Computed values

## RhPt3Si4 (rhodium platinum silicide) (Pm, #6)
r2SCAN meta-GGA results
⟨q_Bader⟩(Rh): -0.77 e
⟨q_Bader⟩(Pt): -1.20 e
⟨q_Bader⟩(Si): 1.09 e

## CoPd3O6 (Cmmm)
r2SCAN+U results
⟨q_Bader⟩(Co): 1.45 e
⟨q_Bader⟩(Pd): 1.32 e
⟨q_Bader⟩(O): -0.90 e

## In7Sn5 (Pmm2)
r2SCAN meta-GGA results
⟨q_Bader⟩(In): 0.05 e
⟨q_Bader⟩(Sn): -0.07 e

## Sr2N2S (C2/c, #15)
r2SCAN meta-GGA results
⟨q_Bader⟩(Sr): 1.53 e
⟨q_Bader⟩(N): -0.76 e
⟨q_Bader⟩(S): -1.53 e